First-principles data

Formula	Symmetry	Case	Theory	Remark	Result
monoclinic Pt3NiGe2Si2	Pm	+3.6% uniaxial strain along [010], other dimensions held	PBE	doubtful	energy difference ΔE with respect to the unstrained lattice 12.44 meV atom⁻¹
zinc-blende AlAs	F-43m	-2% uniaxial strain along [111]	GFN1-xTB (tight binding)	-	energy difference ΔE with respect to the unstrained lattice 2.577 meV atom⁻¹; uniaxial stress (+ tensile, − compressive) -1.888 GPa
tetragonal Li2La2Ti3O10	I4/mmm	+2% biaxial strain in the (110) plane, other dimensions held	PET-OMat-S (machine-learned potential)	-	energy difference ΔE with respect to the unstrained lattice 8.197 meV atom⁻¹; half-trace of the in-plane stress tensor (compression negative) 5.340 GPa
monoclinic Sn3Ge8Si3	Cm	+2.25% uniaxial strain along [001], other dimensions held	SevenNet-0 (machine-learned potential)	-	energy difference ΔE with respect to the unstrained lattice 2.905 meV atom⁻¹; uniaxial stress (+ tensile, − compressive) 1.621 GPa
rhombohedral ordered CdSe0.5Te0.5	R3m	+2% biaxial strain in the (0001) plane	revPBE+D3(BJ)	-	energy difference ΔE with respect to the unstrained lattice 5.563 meV atom⁻¹; half-trace of the in-plane stress tensor (compression negative) 1.399 GPa
trigonal Bi6Te5Se	P3m1	+2% uniaxial strain along [1-100]	PET-OMAD-S+D3(BJ) (machine-learned potential)	-	energy difference ΔE with respect to the unstrained lattice 0.844 meV atom⁻¹; uniaxial stress (+ tensile, − compressive) 0.457 GPa
wurtzite MgTe	P63mc	-2.4% biaxial strain in the (0001) plane	PBEsol	-	energy difference ΔE with respect to the unstrained lattice 7.329 meV atom⁻¹; half-trace of the in-plane stress tensor (compression negative) -1.481 GPa
monoclinic cadmium metastannate	C2/m	-1% biaxial strain in the (001) plane	LDA	-	energy difference ΔE with respect to the unstrained lattice 1.359 meV atom⁻¹; half-trace of the in-plane stress tensor (compression negative) -1.451 GPa
wurtzite magnesium oxide	-	-0.8% uniaxial strain along [11-20]	LDA	-	energy difference ΔE with respect to the unstrained lattice 0.284 meV atom⁻¹; uniaxial stress (+ tensile, − compressive) -0.971 GPa
Sn2Si3Ge5	Imm2	+3% uniaxial strain along [010]	r2SCAN	-	energy difference ΔE with respect to the unstrained lattice 8.019 meV atom⁻¹; uniaxial stress (+ tensile, − compressive) 3.619 GPa
hexagonal silicon pyrophosphate	P6_3/m	+2% biaxial strain in the (0001) plane, other dimensions held	PBEsol	-	energy difference ΔE with respect to the unstrained lattice 3.589 meV atom⁻¹; half-trace of the in-plane stress tensor (compression negative) 2.988 GPa
trigonal ordered ZnS0.5Se0.5	P3m1	-3% biaxial strain in the (0001) plane	MACE-MPA-0 (machine-learned potential)	-	energy difference ΔE with respect to the unstrained lattice 17.27 meV atom⁻¹; half-trace of the in-plane stress tensor (compression negative) -4.366 GPa
TaNbAsP	Imm2	-1% uniaxial strain along [100]	PET-OMat-S (machine-learned potential)	-	energy difference ΔE with respect to the unstrained lattice 1.184 meV atom⁻¹; uniaxial stress (+ tensile, − compressive) -2.152 GPa
tetragonal ordered RbCl0.5Br0.5	P4/mmm	+3% biaxial strain in the (001) plane, other dimensions held	PET-OMAD-S (machine-learned potential)	-	energy difference ΔE with respect to the unstrained lattice 7.676 meV atom⁻¹; half-trace of the in-plane stress tensor (compression negative) 1.213 GPa
orthorhombic SrHgPBr	Pmm2	-2% uniaxial strain along [010]	MACE-MPA-0+D3(BJ) (machine-learned potential)	-	energy difference ΔE with respect to the unstrained lattice 3.104 meV atom⁻¹; uniaxial stress (+ tensile, − compressive) -1.571 GPa
rhombohedral Na2TaNbO6	R3	+1% biaxial strain in the (0001) plane	PBE	-	energy difference ΔE with respect to the unstrained lattice 2.094 meV atom⁻¹; half-trace of the in-plane stress tensor (compression negative) 2.754 GPa
CaF2	Fm-3m	+1% biaxial strain in the (001) plane	SevenNet-0+D3(BJ) (machine-learned potential)	-	energy difference ΔE with respect to the unstrained lattice 1.333 meV atom⁻¹; half-trace of the in-plane stress tensor (compression negative) 1.561 GPa
monoclinic ordered Ga0.75Al0.25N	Pm	-2% biaxial strain in the (001) plane	PET-OMAD-S (machine-learned potential)	-	energy difference ΔE with respect to the unstrained lattice 10.58 meV atom⁻¹; half-trace of the in-plane stress tensor (compression negative) -7.726 GPa
lime (calcium oxide)	-	+1% biaxial strain in the (001) plane	PET-MAD-S 1.6 (machine-learned potential)	-	energy difference ΔE with respect to the unstrained lattice 1.994 meV atom⁻¹; half-trace of the in-plane stress tensor (compression negative) 2.272 GPa
reidite (ZrSiO4)	I41/a	+1% biaxial strain in the (100) plane	PET-OMAD-S (machine-learned potential)	-	energy difference ΔE with respect to the unstrained lattice 2.244 meV atom⁻¹; half-trace of the in-plane stress tensor (compression negative) 3.630 GPa
CuPt-ordered In0.5Ga0.5Sb	-	+2% uniaxial strain along [11-20]	PBEsol	-	energy difference ΔE with respect to the unstrained lattice 2.235 meV atom⁻¹; uniaxial stress (+ tensile, − compressive) 1.140 GPa
B2 AuZn	Pm-3m	+3% shear strain between [001] and [110]	MACE-MPA-0 (machine-learned potential)	-	energy difference ΔE with respect to the unstrained lattice 1.876 meV atom⁻¹; σ_shear 1.244 GPa
orthorhombic FeNiB	Ima2	+1.2% biaxial strain in the (001) plane	PET-OMat-S (machine-learned potential)	-	energy difference ΔE with respect to the unstrained lattice 2.572 meV atom⁻¹; half-trace of the in-plane stress tensor (compression negative) 3.821 GPa
orthorhombic InGaAsSb	Pmm2	+2.4% biaxial strain in the (001) plane	WC	-	energy difference ΔE with respect to the unstrained lattice 7.016 meV atom⁻¹; half-trace of the in-plane stress tensor (compression negative) 1.692 GPa
trigonal ordered Ga0.5Al0.5N	P3m1	+1.2% uniaxial strain along [1-100]	PBE	-	energy difference ΔE with respect to the unstrained lattice 1.447 meV atom⁻¹; uniaxial stress (+ tensile, − compressive) 3.560 GPa
InAl3As4	Amm2	-0.5% biaxial strain in the (010) plane	r2SCAN	-	energy difference ΔE with respect to the unstrained lattice 0.537 meV atom⁻¹; half-trace of the in-plane stress tensor (compression negative) -0.728 GPa
Hg5Se2Te3	R3m	+3% biaxial strain in the (001) plane, other dimensions held	PBEsol	-	energy difference ΔE with respect to the unstrained lattice 17.15 meV atom⁻¹; half-trace of the in-plane stress tensor (compression negative) 2.581 GPa
trigonal AlGa3N2P2	P3m1	+2.4% biaxial strain in the (0001) plane, other dimensions held	LDA	doubtful: it includes the strain energy of another functional's geometry	energy difference ΔE with respect to the unstrained lattice 24.54 meV atom⁻¹
Mg6CdZnO8	P4/mmm	-1% uniaxial strain along [001]	PBEsol	-	energy difference ΔE with respect to the unstrained lattice 0.771 meV atom⁻¹; uniaxial stress (+ tensile, − compressive) -2.315 GPa
trigonal AlYO3	P3m1	-1% biaxial strain in the (0001) plane	PBEsol	-	energy difference ΔE with respect to the unstrained lattice 2.250 meV atom⁻¹; half-trace of the in-plane stress tensor (compression negative) -3.022 GPa
monoclinic Sc3InAl2N6	Cm	+1.5% biaxial strain in the (001) plane, other dimensions held	PBEsol	-	energy difference ΔE with respect to the unstrained lattice 7.782 meV atom⁻¹; half-trace of the in-plane stress tensor (compression negative) 7.697 GPa
monoclinic ordered NiGe0.25Si0.75	Pm	-1.6% biaxial strain in the (001) plane	GFN1-xTB (tight binding)	doubtful: it relaxed to a cell whose proportions differ from the given one's by over 8%	energy difference ΔE with respect to the unstrained lattice 3.288 meV atom⁻¹; half-trace of the in-plane stress tensor (compression negative) -2.158 GPa